Computed values

Calculations on Sr2TiSnO6 (space group No. 87) with PBEsol (remark: doubtful: the cell and its end members may not have kept one structure) yield an energy of mixing from SrTiO3 and SrSnO3 in the I4/mcm structure of 4.460 meV/atom.